DFT results

compound & space group & case & theory & remark & result \\
\hline
TiSnSe$_2$Te$_2$ & P2/m & - & PBEsol+DMFT & - & maximum long-time d-shell magnetic moment in the paramagnetic phase 0.097 μ_B; largest instantaneous d-shell magnetic moment 1.502 μ_B; quasiparticle mass enhancement factor m*/m$_b$ 1.061 \\
CuBaPF & P4/nmm & at the lattice parameters of BaMnPF & HISS & - & density of states within about 0.2 eV of the Fermi energy 0.323 states/eV per atom \\
MgSr$_7$Si$_4$ & P-43m & - & DFT (r2SCAN) & doubtful: the cell and its end members may not have kept one structure & E$_{mix}$ (ref. Mg$_2$Si and Sr$_2$Si, both Fm-3m) 49.22 meV/atom \\
SnCoCdSe$_4$ & I-4 & - & r2SCAN0 & not the ground state & V/N 27 Å³ per atom \\
SnZrScN & P-6m2 & - & rSCAN & - & density of states within about 0.2 eV of the Fermi energy 0.345 states/eV per atom \\
AlAuSe$_2$ & P4$_2$/m & at the lattice parameters of AgAlSe$_2$ & RS-DDH & - & calculated energy band gap 4.1 eV \\
A15 SnMo$_3$ & - & - & DFT (r2SCAN) & - & density of states within about 0.2 eV of the Fermi energy 0.566 states/eV per atom; Voigt–Reuss–Hill shear modulus 111.7 GPa; isotropic Young's modulus in the Voigt–Reuss–Hill (VRH) scheme 288.6 GPa; C$_{11}$ 422.6 GPa; C$_{12}$ 135.5 GPa; C$_{44}$ 94.40 GPa \\
AlLuLa$_2$O$_6$ & R-3 & - & hybrid DFT (HSE06) & - & calculated minimum direct band gap 6.223 eV \\
TiMoNi2Zn2 & P-3m1 & - & DFT (PBEsol) & - & V/N 13 Å³ per atom \\
Hf4AsSnN2 & P-6m2 & on the lattice of Hf4AuSnN2 & OFR2 & - & density of states within about 0.2 eV of the Fermi energy 0.389 states/eV per atom \\
MgYPd2 & Fm-3m & - & DFT (PBEsol) & - & V/N 18 Å³ per atom \\
CuRu$_2$NbHf$_2$ & P4mm & - & optB88-vdW & - & density of states within about 0.2 eV of the Fermi energy 0.441 states/eV per atom \\